Simulation summary

According to r2SCAN, a Zn atom (neighbours O at 1.98, 2.02, 2.04, 2.06 and 2.25 Å; nearest metal Ga at 2.95 Å) in a-InGaZnO4 obtained at a quenching rate of 3 K ps⁻¹ (pristine structure from quench run 7) (remark: not checked against measurements; a learned potential made the glass) has a Zn 1s binding energy shift without final-state effects, relative to the Zn average in the defect-free film of -0.10 eV.